RPBE on r2SCAN geometries gives Ti dissolved in cubic W [Im-3m] (remark: the same calculation in r2SCAN missed its lab check on differences between solutes) a Q_vac (equilibrium, from the most stable site) of 5.03 eV.